With r2SCAN+rVV10, we obtain for a surface Si atom (bonded to 4 Ni and Si, and to C of the adsorbate; level with the adsorbate-free surface's top heavy atom) beside intact adsorbed CF3COOH on bare NiSi(010), in the setting Pnma, whose b is the shortest axis (coverage 0.89 per nm²) (remark: the thin slab distorts; the surface is metastable, as it has a lower form; at best metastable, as a reacted form is lower) a shortest bond length Si-Ni of 2.31 Å, a longest bond length Si-Ni of 2.38 Å, a bond length Si-Si of 2.53 Å and a bond length Si-C (to the adsorbate) of 2.00 Å. With r2SCAN+rVV10, we obtain for a Si atom (bonded to 2 Ni and Al of the surface) of reacted SiI4 (split into Si (on Al and Ni) and 4 × I (on Al and Ni)) on NiAl(110) (clean surface) (coverage 1.08 × 10¹⁴ cm⁻²) (remark: other products may be lower) a shortest bond length Si-Ni (to the surface) of 2.20 Å, a longest bond length Si-Ni (to the surface) of 2.41 Å, a bond length Si-Al (to the surface) of 2.65 Å and a height above the adsorbate-free surface's top heavy atom of 1.7 Å.